First-principles data

Q: What does revPBE give for ScInN2 in P-4m2?
A: The harmonic mean of the directional hole effective masses is 1.126 m_0.